With transition-state theory on r2SCAN+rVV10 (no better than guessing on published processes), we obtain for the initial uptake of MoCl5 after the inhibitor methanesulfonic acid (100 Pa; a full layer wherever it stays) on clean molybdenum (110) versus OH-terminated amorphous SiO2 (4.1 OH/nm²) (precursor at 10 Pa) (remark: this method missed its lab check on sticking probabilities; first steps on ideal surfaces, not a film's selectivity; one patch of a glass that a learned potential made; the limits are for a further step that takes 1 s or no time; the slab has a lower form; this approach missed its lab check on selectivity; uptake on Mo(110) is rough) a lower limit of log10 of the uptake rate on Mo(110) over that on SiO2 (250 °C) of -3.8 and a upper limit of log10 of the uptake rate on Mo(110) over that on SiO2 (250 °C) of 23.5.